Computed values

Formula, Symmetry, Case, Functional, Remark, Result
TaO, Pm-3m, no spin, PBE, -, formation enthalpy -1.96 eV atom⁻¹
Al2CuAgTe4, I-4, -, r²SCAN+rVV10, -, volumetric mass density 5.34 g/cm^3; formation energy with respect to competing phases 7 meV per atom; energy of cohesion 3.49 eV atom⁻¹
AuCu2CsTe2, C2/m, -, r²SCAN+rVV10, -, theoretical minimum direct energy gap 0.49 eV
Co2FeMn, Fm-3m, -, PBE, -, formation enthalpy -0.04 eV atom⁻¹
FeZnOCl3, Pmm2, -, r²SCAN+U+rVV10, -, theoretical minimum direct energy gap 2.30 eV
Fe3Pr2B12, Pmm2, -, PBE, 4f levels left out, theoretical energy band gap 0.00 eV
V2TiLi2O5, C2/m, -, r2SCAN, -, net magnetization 0.00 μB per atom
VLaSrO4, I4mm, -, r²SCAN+U, -, largest local moment 1.42 μ_B; μ_0M_s 0.00 T; min(E_non-FM) − EFM -66 meV per magnetic atom
La2CCl2, P-3m1, -, r²SCAN+rVV10, -, volumetric mass density 4.61 g/cm^3; energy of cohesion 5.44 eV atom⁻¹
Ni2Cs3Cl7, Cmmm, -, r²SCAN+U, -, largest local moment 1.67 μ_B; μ_0M_s 0.00 T; min(E_non-FM) − EFM -4 meV per magnetic atom
MnHfB2O6, R-3, -, r²SCAN+U, -, volumetric mass density 5.65 g/cm^3; formation energy with respect to competing phases -5 meV per atom
Pd3Ba2O4Cl2, C2/m, NM calculation, r²SCAN+rVV10, -, volumetric mass density 5.39 g/cm^3; energy of cohesion 4.48 eV atom⁻¹
USbSe, P4/nmm, -, r2SCAN, -, formation enthalpy -1.22 eV atom⁻¹
V2CdO4, I41/a, -, r²SCAN+U, -, net magnetization 0.00 μB per atom
(SOCl2)2(Cl2), C2/m, -, r2SCAN, -, net magnetization 0.00 μB per atom
OsMnHf2, Fm-3m, "double counting: fixed, kelvin: 600", "PBEsol+DMFT at 600 K with a fixed double counting, paramagnetic", -, band gap of the paramagnetic state from DMFT 0.0 eV; DMFT mass enhancement 1.5; γ_DMFT per f.u. 13.2 mJ/(mol K²); largest long-lived local moment along one axis in paramagnetic DMFT 0.7 μ_B; largest unscreened (instantaneous) local moment along one axis within DMFT 1.98 μ_B